Calculated properties

PBEsol run on CdTaN2 (space group I41/amd) finished: volume per atom = 11.7 Å³/atom
WC run on YZrBi (space group I4/mmm) finished: near-Fermi-level density of states (DOS, window half-width ≈ 0.2 eV) = 0.939 states/eV per atom
r²SCAN run on Ba3SSe2 (space group P-3m1) finished: me* = 0.43 m0
PBEsol+D3(BJ) run on CaZnAsI (space group R-3m) (remark: without LO-TO splitting) finished: top zone-centre optical mode = 273 cm^-1
HSE06 run on CsCuC2 (space group P4/mmm) finished: calculated Eg (direct) = 2.935 eV, modulus of rigidity (Hill average) = 12.06 GPa, modulus of elasticity (Hill average) = 31.40 GPa, elastic tensor component C11 = 23.80 GPa, elastic tensor component C12 = 12.14 GPa, elastic tensor component C13 = 0.36 GPa
r²SCAN run on GaAl3As3Sb (space group Cm), -1% biaxial strain in the (100) plane finished: strain-induced change in total energy = 2.465 meV per atom, mean in-plane normal stress in the tension-positive convention = -1.648 GPa
SCAN run on AlB2-type ZrB2 (space group P6/mmm) finished: formation energy = -1.05 eV/atom; vs measured: formation enthalpy -76.7 kcal/mol (reference value adopted for thermochemical estimates)
HISS run on Y2AgAuTe (space group P-6m2), at 1.5 GPa finished: volume per atom = 26.1 Å³/atom
vdW-DF-cx run on Mn2FePb (space group P4/mmm) finished: net magnetic moment μ = 1.99 μ_B/atom
HSE03 run on VPd3 (space group Fmmm) finished: near-Fermi-level density of states (DOS, window half-width ≈ 0.4 eV) = 0.491 states/eV per atom, DOS spin polarization near EF = 10.93 %, largest on-site spin moment = 2.305 Bohr magnetons
HSE06 run on In4Al3N6As (space group R3m) finished: near-Fermi-level density of states (DOS, window half-width ≈ 0.4 eV) = 0.037 states/eV per atom
PET-MAD-S 1.6 (machine-learned potential) run on SrCaNI (space group P63mc) finished: volume per atom = 24.8 Å³/atom